Calculated properties

[r²SCAN+U] Fe1 O5 Y2 (space group Pnma): EFG Vzz (Fe) = 5.12 ×10²¹ V/m², electric field gradient asymmetry η at the iron nucleus = 0.91